Relaxed structures from a DFT study of these cases:
- an N vacancy with added H near the interface of Si3N4 on the polar faces of GaN
- an N vacancy near the interface of Si3N4 on the polar faces of GaN

They can include metastable forms and reference structures, such as a clean host or a free molecule. Learned potentials proposed many of the starting structures, and made any amorphous part.

A periodic cell (Ga75H22N145Si50), relaxed in r2SCAN:
292
Lattice="11.4786 0 0 -0.4415 11.4701 0 -0.2932 -0.2245 23.9293" pbc="T T T"
H 7.323 10.362 0.023
N 10.171 1.235 0.403
N 0.08 6.571 0.494
N 0.935 3.46 0.711
N 9.227 4.393 0.659
N 1.764 0.461 0.769
N 7.039 1.974 0.801
N 6.179 5.034 0.791
N 3.093 5.755 0.798
N 2.209 8.847 0.814
N 10.589 9.634 0.757
N 4.327 11.104 0.811
N 8.353 7.37 0.915
N 5.295 8.093 0.905
N 4.001 2.733 0.976
N 7.453 10.415 1.02
Ga 8.797 2.487 1.199
Ga 0.418 1.649 1.296
Ga 11.046 4.765 1.277
Ga 1.821 7.018 1.341
Ga 10.184 7.828 1.321
Ga 0.895 10.204 1.34
Ga 9.272 10.986 1.299
Ga 4.783 6.28 1.425
Ga 6.567 0.29 1.453
Ga 3.431 0.924 1.485
Ga 5.818 3.211 1.47
Ga 2.678 4.071 1.522
Ga 7.922 5.573 1.454
Ga 7.04 8.623 1.548
Ga 3.952 9.348 1.501
N 11.033 4.796 3.239
N 0.397 1.73 3.295
N 8.84 2.497 3.253
N 1.736 7.083 3.32
N 10.157 7.839 3.283
N 0.858 10.134 3.321
N 9.262 10.931 3.285
N 6.568 0.201 3.406
N 3.506 0.953 3.426
N 5.723 3.275 3.416
N 2.62 4.011 3.437
N 7.927 5.555 3.375
N 4.841 6.319 3.386
N 3.942 9.367 3.416
N 7.04 8.613 3.455
Ga 9.27 4.258 3.939
Ga 10.575 9.644 3.949
Ga 1.713 0.453 3.984
Ga 10.132 1.234 3.971
Ga 7.072 1.995 3.972
Ga 3.96 2.737 4.039
Ga 0.84 3.493 3.976
Ga 6.154 5.048 4.03
Ga 3.06 5.816 4.006
Ga -0.014 6.568 3.964
Ga 8.397 7.339 4.003
Ga 2.15 8.864 4.002
Ga 7.495 10.428 3.998
Ga 5.266 8.089 4.054
Ga 4.381 11.159 4.062
N 10.125 1.22 5.942
N 7.041 1.985 5.94
N 0.837 3.504 5.935
N 9.252 4.274 5.905
N -0.038 6.57 5.922
N 8.374 7.346 5.945
N 10.56 9.643 5.914
N 1.713 0.455 5.955
N 3.935 2.744 5.985
N 6.146 5.042 5.968
N 3.049 5.809 5.957
N 5.254 8.096 5.987
N 2.152 8.873 5.953
N 7.483 10.413 5.952
N 4.371 11.159 6.003
Ga 6.589 0.207 6.599
Ga 3.472 0.965 6.619
Ga 0.404 1.729 6.617
Ga 8.799 2.493 6.576
Ga 5.707 3.246 6.592
Ga 2.601 4.02 6.595
Ga 11.008 4.784 6.575
Ga 7.923 5.552 6.552
Ga 4.813 6.303 6.605
Ga 1.729 7.085 6.584
Ga 10.136 7.872 6.579
Ga 7.033 8.624 6.57
Ga 3.917 9.369 6.605
Ga 0.833 10.149 6.612
Ga 9.246 10.908 6.597
N 8.778 2.496 8.532
N 5.685 3.237 8.543
N 11.009 4.79 8.53
N 7.9 5.564 8.491
N 4.803 6.288 8.549
N 1.727 7.088 8.527
N 10.126 7.902 8.534
N 7.012 8.626 8.515
N 3.904 9.355 8.545
N 6.564 0.192 8.56
N 3.46 0.967 8.574
N 0.404 1.727 8.591
N 2.591 4.018 8.553
N 0.831 10.148 8.584
N 9.231 10.907 8.561
Ga 9.222 4.299 9.122
Ga -0.043 6.599 9.134
Ga 8.351 7.353 9.113
Ga 5.248 8.083 9.138
Ga 10.101 1.225 9.191
Ga 7.009 1.978 9.185
Ga 3.912 2.751 9.213
Ga 0.846 3.514 9.236
Ga 6.147 5.018 9.153
Ga 3.024 5.8 9.194
Ga 2.145 8.858 9.217
Ga 7.459 10.395 9.184
Ga 4.332 11.14 9.171
Ga 1.72 0.442 9.278
Ga 10.559 9.677 9.275
N 9.202 4.339 11.046
N 8.347 7.377 11.03
N 10.066 1.241 11.133
N 6.146 4.985 11.105
N 3.004 5.8 11.142
N -0.061 6.633 11.054
N 5.245 8.045 11.074
N 4.278 11.092 11.107
N 6.995 1.958 11.156
N 3.899 2.758 11.169
N 0.828 3.527 11.233
N 2.144 8.831 11.175
N 7.43 10.392 11.154
N 1.721 0.428 11.261
N 10.555 9.741 11.312
Ga 6.476 0.153 11.718
Ga 8.775 2.564 11.695
Ga 10.961 4.866 11.653
Ga 7.875 5.623 11.711
Ga 4.798 6.248 11.7
Ga 10.09 7.898 11.732
Ga 6.997 8.585 11.701
Ga 3.93 9.281 11.746
Ga 5.671 3.218 11.775
Ga 1.673 7.05 11.814
Ga 3.493 0.964 11.858
Ga 0.354 1.711 11.85
Ga 2.601 4.05 11.922
Ga 9.125 10.998 11.865
Ga 0.927 10.105 12.004
H 3.761 1.122 13.443
H 0.215 1.522 13.388
N 6.078 -0.019 13.548
N 8.924 2.95 13.547
N 10.78 5.195 13.585
N 8.069 5.774 13.63
N 4.994 6.092 13.6
N 9.979 7.818 13.631
N 6.964 8.277 13.592
N 1.384 7.126 13.735
N 4.038 8.676 13.737
N 2.927 4.263 13.802
N 8.997 -0.012 13.931
N 5.556 3.13 13.867
H -0.032 4.531 14.011
N 1.548 9.817 13.956
H 6.525 3.377 14.1
Si 9.135 4.569 14.082
H 4.248 9.613 14.118
Si 8.381 7.416 14.15
Si 5.472 7.604 14.189
Si -0.235 6.832 14.262
Si 4.532 4.641 14.357
H 0.41 2.656 14.464
Si 2.361 8.337 14.478
H 9.296 10.963 14.481
Si 5.565 1.317 14.572
Si 6.932 11.167 14.624
Si 8.803 1.71 14.706
N 0.519 3.394 15.166
N 7.224 1.368 15.275
Si 2.145 3.893 15.269
Si 0.867 10.589 15.251
N 1.49 0.796 15.52
N 10.639 10.629 15.666
N 9.182 4.325 15.751
N 4.621 0.449 15.906
N 10.071 1.827 15.888
N 3.327 2.723 15.861
N 5.656 7.647 15.9
N 8.437 7.851 15.861
N 6.561 10.175 15.943
N -0.412 6.779 16.013
N 4.677 4.818 16.091
Si 10.578 3.446 16.19
N 2.768 8.046 16.167
Si -0.142 0.791 16.266
Si 2.989 1.16 16.296
H 9.01 5.111 16.362
N 1.923 5.25 16.392
Si 7.001 8.581 16.443
Si 9.779 7.574 16.895
Si 4.336 7.928 16.894
N 1.251 10.02 16.896
Si 5.229 10.865 16.931
Si 4.499 3.33 16.987
H 6.394 2.063 17.122
Si 0.473 5.743 17.149
Si 3.414 5.38 17.202
Si -0.402 10.188 17.292
N 4.207 9.572 17.542
N 11.049 4.195 17.635
Si 2.474 9.172 17.614
N 5.641 2.358 17.749
H 6.806 6.008 17.798
N 10.276 8.9 17.939
N -0.183 0.312 17.99
N 2.579 1.308 17.963
N 9.384 6.42 18.088
N 4.027 6.693 18.09
N 6.757 0.109 18.208
N 3.443 3.984 18.201
N 7.014 8.749 18.154
H 1.957 0.605 18.335
N 0.583 6.739 18.59
Si 7.902 5.986 18.779
Si 7.287 10.343 18.883
N 9.569 2.196 19.01
Si 2.666 2.693 18.963
Si 10.019 3.864 19.063
Si 5.833 1.286 19.196
H 8.588 2.203 19.274
Si 10.261 0.662 19.356
N 8.346 4.45 19.383
Si 10.545 6.498 19.378
N 2.05 8.883 19.361
N 8.902 10.639 19.449
Si 10.054 9.28 19.637
Si 6.431 8.115 19.72
Si 4.251 6.274 19.807
Si 1.577 7.286 19.933
N 4.877 -0.039 20.017
N 1.298 3.011 20.002
N 5.382 4.919 20.146
N 10.937 4.96 20.104
N 3.81 2.318 20.16
N 2.539 5.861 20.245
N 7.456 6.863 20.215
N 9.872 7.749 20.325
N 4.823 7.913 20.283
N 6.555 9.738 20.321
N 6.4 2.504 20.395
Si 7.088 4.096 20.476
Si 1.145 4.658 20.497
N -0.1 9.884 20.611
Si 1.63 10.121 20.627
N 2.016 0.4 20.664
Si 4.899 3.391 20.783
Si 4.697 9.743 20.821
Si 3.677 0.782 20.888
N 10.805 0.875 21.059
Si 0.86 1.646 21.116
H -0.493 10.706 21.1
Si 8.651 7.328 21.458
N 0.686 7.297 21.571
H 0.134 8.159 21.566
N 3.053 9.921 21.708
Si 7.171 10.027 21.931
N 8.249 0.182 22.162
N 9.524 2.937 22.221
N 7.251 4.523 22.172
N 1.004 4.755 22.307
N 9.536 5.973 22.339
N 8.123 8.677 22.318
H 7.435 0.751 22.417
Si 9.612 1.292 22.397
N 4.599 3.698 22.447
N 5.446 10.103 22.422
N 4.029 0.995 22.555
Si -0.216 6.163 22.629
H 5.305 6.229 22.648
H 1.861 5.201 22.696
Si 8.854 4.336 22.791
Si 1.226 3.034 22.984
Si 5.759 4.86 22.974
Si 4.01 10.852 22.993
Si 3.578 2.537 23.187
H 1.992 8.633 23.722
H 10.225 9.409 23.665
H 7.99 7.311 23.834
H 5.035 7.929 23.815

A periodic cell (Ga75H22N145Si50), relaxed in r2SCAN:
292
Lattice="11.4786 0 0 -0.4415 11.4701 0 -0.2932 -0.2245 23.9293" pbc="T T T"
H 7.365 10.336 0.021
N 10.179 1.228 0.401
N 0.09 6.56 0.51
N 1.786 0.449 0.747
N 0.944 3.462 0.727
N 9.238 4.387 0.652
N 7.028 1.959 0.757
N 6.197 5.029 0.798
N 2.216 8.83 0.816
N 10.6 9.628 0.756
N 4.319 11.084 0.803
N 3.126 5.743 0.871
N 8.367 7.365 0.92
N 5.309 8.084 0.92
N 4 2.732 0.975
N 7.465 10.407 1.02
Ga 8.799 2.485 1.173
Ga 0.436 1.648 1.274
Ga 11.054 4.768 1.282
Ga 1.83 6.994 1.338
Ga 10.206 7.813 1.316
Ga 0.908 10.194 1.336
Ga 9.288 10.98 1.301
Ga 6.58 0.277 1.451
Ga 3.433 0.923 1.492
Ga 5.825 3.207 1.467
Ga 7.942 5.567 1.457
Ga 4.806 6.27 1.458
Ga 3.953 9.321 1.516
Ga 2.668 4.072 1.552
Ga 7.056 8.614 1.556
N 8.838 2.489 3.237
N 11.038 4.787 3.248
N 0.406 1.721 3.284
N 1.742 7.078 3.33
N 10.166 7.833 3.285
N 0.868 10.13 3.317
N 9.27 10.925 3.285
N 6.574 0.195 3.399
N 3.516 0.947 3.425
N 5.732 3.266 3.41
N 7.938 5.548 3.379
N 4.86 6.314 3.414
N 3.95 9.358 3.424
N 2.625 3.998 3.462
N 7.05 8.608 3.461
Ga 9.276 4.249 3.938
Ga 10.584 9.636 3.947
Ga 1.717 0.447 3.985
Ga 10.139 1.23 3.96
Ga 7.079 1.988 3.974
Ga 3.969 2.731 4.047
Ga 0.841 3.482 3.981
Ga 6.169 5.038 4.038
Ga 3.068 5.812 4.008
Ga -0.006 6.561 3.967
Ga 8.409 7.333 4.006
Ga 2.153 8.854 4.007
Ga 7.505 10.422 3.999
Ga 5.278 8.084 4.067
Ga 4.388 11.152 4.064
N 10.129 1.216 5.935
N 7.046 1.978 5.94
N 0.841 3.497 5.941
N 9.255 4.266 5.905
N -0.034 6.565 5.928
N 8.38 7.341 5.948
N 10.566 9.64 5.914
N 1.719 0.452 5.954
N 3.942 2.738 5.99
N 6.153 5.033 5.975
N 3.054 5.804 5.962
N 5.26 8.094 5.997
N 2.156 8.869 5.957
N 7.487 10.41 5.952
N 4.376 11.155 6.002
Ga 6.594 0.202 6.602
Ga 3.477 0.96 6.622
Ga 0.407 1.724 6.618
Ga 8.804 2.487 6.576
Ga 5.714 3.24 6.598
Ga 2.605 4.016 6.596
Ga 11.012 4.778 6.577
Ga 7.929 5.547 6.554
Ga 4.818 6.297 6.607
Ga 1.734 7.08 6.586
Ga 10.142 7.868 6.58
Ga 7.04 8.621 6.573
Ga 3.92 9.365 6.609
Ga 0.837 10.146 6.613
Ga 9.251 10.905 6.594
N 8.78 2.493 8.532
N 5.688 3.234 8.547
N 11.012 4.786 8.531
N 7.903 5.562 8.493
N 1.731 7.086 8.529
N 10.129 7.901 8.535
N 7.015 8.624 8.517
N 3.906 9.353 8.548
N 6.566 0.19 8.561
N 3.463 0.964 8.576
N 0.406 1.724 8.592
N 2.594 4.014 8.555
N 4.806 6.285 8.551
N 0.833 10.147 8.584
N 9.233 10.905 8.559
Ga 9.225 4.297 9.122
Ga -0.04 6.597 9.133
Ga 8.354 7.352 9.112
Ga 5.249 8.081 9.138
Ga 10.103 1.222 9.192
Ga 7.012 1.975 9.188
Ga 3.915 2.749 9.216
Ga 0.849 3.511 9.238
Ga 6.149 5.015 9.155
Ga 3.026 5.797 9.196
Ga 2.146 8.856 9.218
Ga 7.461 10.394 9.185
Ga 4.334 11.138 9.174
Ga 1.723 0.44 9.28
Ga 10.562 9.676 9.275
N 9.202 4.339 11.045
N 8.346 7.379 11.027
N 10.067 1.24 11.134
N 6.146 4.984 11.106
N 3.004 5.799 11.143
N -0.06 6.633 11.053
N 5.244 8.044 11.074
N 4.278 11.092 11.109
N 6.995 1.957 11.158
N 3.9 2.758 11.173
N 0.829 3.525 11.236
N 2.143 8.832 11.176
N 7.429 10.393 11.154
N 1.722 0.428 11.262
N 10.556 9.742 11.31
Ga 6.475 0.153 11.72
Ga 8.775 2.563 11.693
Ga 10.962 4.866 11.651
Ga 7.875 5.624 11.707
Ga 4.798 6.247 11.702
Ga 10.09 7.898 11.727
Ga 6.995 8.585 11.698
Ga 3.929 9.28 11.746
Ga 5.672 3.219 11.779
Ga 1.673 7.05 11.814
Ga 3.494 0.964 11.86
Ga 0.354 1.709 11.85
Ga 2.602 4.05 11.925
Ga 9.124 10.998 11.866
Ga 0.927 10.105 12.006
H 3.766 1.129 13.448
H 0.215 1.514 13.388
N 8.919 2.953 13.543
N 6.071 -0.016 13.55
N 10.776 5.2 13.581
N 8.065 5.779 13.624
N 4.992 6.095 13.602
N 9.975 7.824 13.624
N 6.957 8.281 13.588
N 1.38 7.133 13.734
N 4.035 8.679 13.737
N 2.928 4.264 13.806
N 8.991 -0.008 13.931
N 5.553 3.134 13.872
H -0.035 4.537 14.008
N 1.547 9.825 13.958
H 6.523 3.378 14.107
Si 9.13 4.573 14.075
Si 8.376 7.422 14.142
H 4.245 9.616 14.116
Si 5.468 7.607 14.188
Si -0.24 6.838 14.258
H 0.416 2.658 14.45
Si 4.53 4.645 14.362
Si 2.358 8.343 14.479
H 9.291 10.969 14.481
Si 5.556 1.321 14.572
Si 6.927 11.173 14.625
Si 8.797 1.715 14.704
N 0.519 3.396 15.151
N 7.218 1.373 15.277
Si 2.142 3.897 15.271
Si 0.869 10.595 15.256
N 1.492 0.801 15.535
N 9.175 4.326 15.741
N 10.64 10.637 15.663
N 8.431 7.862 15.849
N 4.616 0.454 15.915
N 10.068 1.831 15.882
N 3.323 2.725 15.87
N 5.65 7.653 15.899
N 6.553 10.178 15.941
N -0.419 6.787 16.005
N 4.669 4.823 16.099
Si 10.577 3.451 16.172
N 2.765 8.056 16.167
Si -0.145 0.798 16.264
Si 2.986 1.166 16.318
H 9.012 5.114 16.354
N 1.917 5.256 16.39
Si 6.996 8.584 16.438
Si 9.771 7.583 16.883
Si 4.33 7.934 16.895
N 1.247 10.022 16.902
Si 5.224 10.864 16.927
Si 4.489 3.339 16.995
H 6.379 2.065 17.104
Si 0.466 5.753 17.148
Si 3.403 5.388 17.209
Si -0.406 10.195 17.29
N 11.043 4.2 17.612
Si 2.468 9.174 17.627
N 4.205 9.577 17.55
N 5.639 2.363 17.748
H 6.784 6.031 17.792
N 10.258 8.913 17.927
N -0.18 0.321 17.989
N 2.573 1.312 17.993
N 9.365 6.431 18.07
N 4.018 6.705 18.091
N 7.015 8.754 18.149
N 6.77 0.112 18.2
N 3.433 3.989 18.207
H 1.882 0.644 18.311
N 0.571 6.767 18.574
Si 7.888 5.989 18.764
Si 7.296 10.343 18.876
N 9.565 2.203 19.003
Si 2.62 2.72 18.975
Si 10.002 3.877 19.033
Si 5.869 1.293 19.175
H 8.591 2.208 19.287
N 8.31 4.44 19.346
Si 10.265 0.677 19.355
Si 10.531 6.514 19.356
N 2.055 8.89 19.378
N 8.902 10.652 19.449
Si 10.048 9.289 19.628
Si 6.437 8.11 19.715
Si 4.213 6.288 19.813
Si 1.56 7.28 19.946
N 4.891 -0.019 20.008
N 1.24 3.01 19.995
N 5.366 4.943 20.144
N 10.888 4.982 20.051
N 3.742 2.365 20.21
N 2.519 5.862 20.241
N 7.457 6.857 20.212
N 9.861 7.764 20.313
N 4.823 7.929 20.279
N 6.559 9.74 20.315
N 6.363 2.515 20.399
Si 7.077 4.113 20.472
Si 1.067 4.649 20.562
N -0.103 9.911 20.584
Si 1.62 10.117 20.645
N 2.034 0.405 20.784
Si 3.685 0.802 20.841
Si 4.87 3.431 20.767
Si 4.713 9.738 20.802
N 10.806 0.876 21.06
H -0.501 10.73 21.078
Si 0.849 1.674 21.16
Si 8.667 7.309 21.463
H 0.072 8.123 21.547
N 0.672 7.3 21.559
N 3.059 9.926 21.722
Si 7.192 10.007 21.923
N 8.264 0.155 22.176
N 9.464 2.913 22.215
N 7.253 4.542 22.163
N 0.819 4.693 22.274
N 9.551 5.977 22.343
N 8.123 8.658 22.319
Si 9.616 1.283 22.393
N 5.459 10.093 22.413
H 7.476 0.705 22.531
N 4.231 1.04 22.537
H 5.213 1.358 22.501
N 4.631 3.694 22.454
Si -0.156 6.1 22.632
H 5.3 6.237 22.661
Si 8.867 4.347 22.776
Si 1.175 3.152 22.97
Si 5.775 4.875 22.983
Si 4.014 10.745 23.006
Si 3.512 2.652 23.206
H 1.993 8.599 23.724
H 10.238 9.401 23.665
H 8.006 7.298 23.838
H 5.045 7.895 23.829

A periodic cell (Ga75H22N145Si50), relaxed in r2SCAN:
292
Lattice="11.4786 0 0 -0.4415 11.4701 0 -0.2932 -0.2245 23.9293" pbc="T T T"
H 7.38 10.353 0.024
N 10.181 1.229 0.399
N 0.102 6.555 0.497
N 9.247 4.386 0.647
N 0.957 3.461 0.703
N 1.782 0.447 0.768
N 7.052 1.968 0.806
N 6.213 5.036 0.822
N 2.226 8.836 0.817
N 10.607 9.627 0.759
N 4.339 11.094 0.819
N 3.136 5.747 0.874
N 8.377 7.365 0.923
N 5.319 8.089 0.922
N 4.017 2.724 1.006
N 7.476 10.411 1.024
Ga 8.809 2.49 1.196
Ga 0.444 1.653 1.273
Ga 11.067 4.759 1.272
Ga 1.844 6.999 1.335
Ga 10.214 7.812 1.314
Ga 0.914 10.193 1.345
Ga 9.294 10.98 1.308
Ga 6.583 0.282 1.452
Ga 3.444 0.918 1.493
Ga 5.834 3.208 1.48
Ga 2.694 4.065 1.541
Ga 7.956 5.568 1.466
Ga 4.815 6.277 1.461
Ga 3.968 9.336 1.507
Ga 7.064 8.618 1.554
N 11.049 4.79 3.24
N 0.413 1.726 3.285
N 8.855 2.494 3.254
N 1.75 7.081 3.328
N 10.175 7.834 3.283
N 0.874 10.129 3.325
N 9.28 10.927 3.29
N 6.584 0.195 3.408
N 3.52 0.946 3.435
N 5.741 3.271 3.427
N 7.951 5.55 3.386
N 4.869 6.318 3.418
N 3.958 9.361 3.423
N 2.633 4.002 3.458
N 7.06 8.61 3.461
Ga 9.29 4.253 3.943
Ga 10.593 9.636 3.949
Ga 1.725 0.45 3.982
Ga 10.151 1.233 3.966
Ga 7.089 1.99 3.972
Ga 3.975 2.731 4.044
Ga 0.852 3.487 3.977
Ga 6.178 5.042 4.041
Ga 3.075 5.813 4.003
Ga 0.004 6.562 3.963
Ga 8.418 7.336 4.005
Ga 2.164 8.857 4.005
Ga 7.512 10.425 4
Ga 5.286 8.089 4.064
Ga 4.396 11.154 4.063
N 10.139 1.218 5.941
N 7.055 1.98 5.943
N 0.848 3.5 5.941
N 9.266 4.269 5.91
N -0.026 6.567 5.926
N 8.388 7.344 5.949
N 10.574 9.64 5.917
N 1.724 0.454 5.957
N 3.949 2.74 5.992
N 6.162 5.037 5.979
N 3.061 5.807 5.96
N 5.268 8.097 5.997
N 2.164 8.871 5.958
N 7.497 10.411 5.955
N 4.383 11.156 6.006
Ga 6.602 0.204 6.598
Ga 3.483 0.963 6.618
Ga 0.416 1.726 6.618
Ga 8.812 2.489 6.574
Ga 5.721 3.242 6.593
Ga 2.613 4.019 6.592
Ga 11.022 4.781 6.576
Ga 7.938 5.55 6.552
Ga 4.825 6.301 6.603
Ga 1.741 7.083 6.582
Ga 10.15 7.869 6.579
Ga 7.048 8.623 6.57
Ga 3.928 9.367 6.606
Ga 0.846 10.148 6.611
Ga 9.26 10.906 6.594
N 8.788 2.494 8.533
N 5.694 3.236 8.546
N 11.019 4.789 8.533
N 7.911 5.564 8.493
N 4.811 6.288 8.55
N 1.736 7.089 8.528
N 10.137 7.903 8.535
N 7.021 8.625 8.516
N 3.912 9.355 8.548
N 6.573 0.191 8.561
N 3.469 0.967 8.576
N 0.414 1.726 8.595
N 2.6 4.018 8.555
N 0.841 10.15 8.587
N 9.241 10.907 8.56
Ga 9.231 4.298 9.118
Ga 6.156 5.018 9.147
Ga -0.033 6.599 9.131
Ga 8.361 7.354 9.109
Ga 5.256 8.084 9.133
Ga 10.111 1.224 9.189
Ga 7.019 1.976 9.182
Ga 3.921 2.752 9.21
Ga 0.856 3.513 9.234
Ga 3.032 5.8 9.191
Ga 2.153 8.858 9.216
Ga 7.469 10.394 9.178
Ga 4.34 11.14 9.166
Ga 1.731 0.443 9.279
Ga 10.569 9.677 9.272
N 9.207 4.34 11.043
N 8.352 7.381 11.027
N 10.074 1.241 11.134
N 6.151 4.988 11.1
N 3.008 5.801 11.141
N -0.055 6.636 11.054
N 5.249 8.049 11.071
N 7.438 10.392 11.148
N 4.283 11.094 11.104
N 7 1.957 11.155
N 3.905 2.762 11.172
N 0.833 3.527 11.234
N 2.148 8.834 11.177
N 1.732 0.432 11.272
N 10.563 9.743 11.312
Ga 10.966 4.867 11.644
Ga 6.484 0.149 11.708
Ga 8.78 2.563 11.686
Ga 7.879 5.626 11.7
Ga 4.803 6.251 11.691
Ga 10.095 7.9 11.726
Ga 7 8.587 11.694
Ga 3.934 9.283 11.742
Ga 3.508 0.969 11.847
Ga 5.68 3.223 11.77
Ga 1.678 7.051 11.811
Ga 0.359 1.713 11.85
Ga 2.603 4.053 11.919
Ga 9.13 10.998 11.86
Ga 0.931 10.107 12.006
H 0.219 1.526 13.39
N 6.073 -0.044 13.534
H 3.834 1.146 13.451
N 8.922 2.95 13.54
N 10.778 5.196 13.577
N 8.066 5.779 13.619
N 4.991 6.098 13.591
N 9.978 7.821 13.627
N 6.959 8.281 13.586
N 1.381 7.13 13.735
N 4.033 8.679 13.737
N 2.922 4.266 13.805
N 8.991 -0.014 13.926
N 5.553 3.137 13.857
H -0.032 4.534 14.001
N 1.546 9.825 13.965
H 6.521 3.376 14.103
Si 9.129 4.572 14.066
Si 8.376 7.421 14.14
H 4.246 9.616 14.113
Si 5.467 7.608 14.183
Si 4.531 4.647 14.344
Si -0.239 6.832 14.253
H 0.413 2.66 14.45
Si 5.535 1.301 14.534
Si 2.358 8.342 14.477
H 9.29 10.965 14.476
Si 6.924 11.161 14.616
Si 8.786 1.706 14.69
N 0.518 3.39 15.162
N 7.204 1.365 15.251
Si 2.146 3.888 15.272
Si 0.867 10.596 15.261
N 1.491 0.804 15.54
N 9.174 4.331 15.735
N 10.638 10.639 15.672
N 8.431 7.86 15.848
N 4.614 0.437 15.895
N 10.053 1.824 15.879
N 3.331 2.72 15.863
N 5.647 7.649 15.895
N 6.552 10.173 15.937
N -0.421 6.768 16.005
N 4.679 4.823 16.077
Si 10.562 3.439 16.16
N 2.759 8.046 16.169
Si -0.151 0.8 16.263
Si 3.001 1.157 16.299
H 9.01 5.12 16.345
N 1.92 5.223 16.426
Si 6.993 8.58 16.438
Si 9.771 7.579 16.88
Si 4.33 7.928 16.894
N 1.246 10.032 16.909
Si 5.222 10.859 16.922
Si 4.532 3.329 16.96
H 6.407 2.031 17.074
Si 0.461 5.741 17.147
Si 3.428 5.374 17.209
Si -0.408 10.203 17.301
N 4.199 9.573 17.545
N 11.01 4.151 17.63
Si 2.466 9.168 17.614
N 5.675 2.353 17.715
H 6.757 6.057 17.777
N 10.263 8.907 17.927
N -0.2 0.339 17.994
N 2.644 1.309 17.985
N 9.349 6.42 18.061
N 4.026 6.695 18.091
N 6.766 0.1 18.194
N 3.505 3.972 18.199
N 7.004 8.745 18.151
H 2.089 0.577 18.407
N 0.547 6.742 18.574
Si 7.855 6.021 18.753
Si 7.284 10.334 18.877
Si 2.723 2.704 18.956
Si 9.887 3.895 19.024
N 9.527 2.201 19.091
H 0.487 3.054 19.064
Si 5.889 1.293 19.169
N 8.245 4.462 19.334
N 2.037 8.873 19.35
Si 10.247 0.659 19.368
Si 10.506 6.502 19.357
N 8.893 10.635 19.449
Si 10.038 9.274 19.629
H 8.715 2.212 19.714
Si 6.403 8.12 19.724
N 1.186 3.028 19.819
Si 4.208 6.294 19.822
Si 1.544 7.282 19.926
N 4.865 0.059 20.008
N 10.853 4.958 20.037
N 5.325 4.945 20.182
N 2.497 5.853 20.211
N 7.429 6.865 20.21
N 9.836 7.749 20.306
N 4.793 7.933 20.283
N 6.528 9.751 20.312
N 3.585 2.444 20.372
N 6.309 2.544 20.369
Si 7.006 4.154 20.466
Si 1.054 4.713 20.543
N 2.002 0.383 20.648
N -0.11 9.872 20.592
Si 1.621 10.105 20.614
Si 4.837 3.422 20.839
Si 4.681 9.773 20.816
Si 3.648 0.819 20.922
N 10.787 0.851 21.083
H -0.51 10.674 21.104
Si 0.85 1.578 21.197
N 0.659 7.275 21.534
Si 8.643 7.311 21.468
H 0.06 8.1 21.526
N 3.05 9.946 21.685
Si 7.151 10.019 21.93
N 8.231 0.168 22.168
N 9.439 2.903 22.197
N 7.244 4.558 22.157
N 0.824 4.668 22.241
N 9.546 5.972 22.336
N 8.098 8.668 22.308
H 7.42 0.734 22.44
Si 9.585 1.278 22.426
N 5.43 10.117 22.413
N 4.642 3.696 22.511
N 4 0.999 22.586
Si -0.162 6.085 22.629
H 5.305 6.24 22.69
Si 8.852 4.339 22.771
Si 1.279 3.161 22.972
Si 5.775 4.875 23.011
Si 4.003 10.862 23.004
Si 3.578 2.56 23.22
H 2.005 8.619 23.725
H 10.251 9.405 23.667
H 8.009 7.291 23.841
H 5.052 7.905 23.831
